Calculated properties

formula  space group  theory  energy above hull [meV/atom]  cohesive energy [eV/atom]  density [g/cm³]
CsRbCaH4  I4mm  r2SCAN  6  2.27  2.79